First-principles data

- Al6ZnCa2 (C2/m): r²SCAN real part of the relative permittivity at 633 nm -12, ε2 at 633 nm 33
- PtBa2 (Fm-3m): r²SCAN real part of the relative permittivity at 633 nm -4.3, ε2 at 633 nm 3.8
- Al4ZnY5 (P4/mmm): r²SCAN real part of the relative permittivity at 633 nm -1.2, ε2 at 633 nm 32
- In3Rh (Pnma): r²SCAN real part of the relative permittivity at 633 nm 2.1, ε2 at 633 nm 25
- SnGaY4N (Cmcm): r²SCAN real part of the relative permittivity at 633 nm -0.48, ε2 at 633 nm 15
- Th2SbN2 (I4/mmm): r²SCAN real part of the relative permittivity at 633 nm 5.4, ε2 at 633 nm 1.3
- Mg4AuSn2 (Cmmm): r²SCAN real part of the relative permittivity at 633 nm -4.1, ε2 at 633 nm 19
- Ca2Pd3Ga4 (Cmce): r²SCAN real part of the relative permittivity at 633 nm -12, ε2 at 633 nm 13
- Mg2NiSn (P63/mmc): r²SCAN real part of the relative permittivity at 633 nm 1.7, ε2 at 633 nm 26
- CaMg4Cu2 (Cmmm): r²SCAN real part of the relative permittivity at 633 nm -17, ε2 at 633 nm 8.2
- InNiSm (P-62m): r²SCAN real part of the relative permittivity at 633 nm 2.8, ε2 at 633 nm 23
- Ga3InBa2 (Cm): r²SCAN real part of the relative permittivity at 633 nm 5.6, ε2 at 633 nm 31
- PtIr2Mg3La3 (P-62m): r²SCAN real part of the relative permittivity at 633 nm -1.8, ε2 at 633 nm 18
- AlGaAu2Ca (P4/nmm): r²SCAN real part of the relative permittivity at 633 nm -10, ε2 at 633 nm 15
- IrRh5Ti2 (Amm2): r²SCAN real part of the relative permittivity at 633 nm 15, ε2 at 633 nm 40
- Rh3RuSr2Si4 (P-4m2): r²SCAN real part of the relative permittivity at 633 nm 1.9, ε2 at 633 nm 15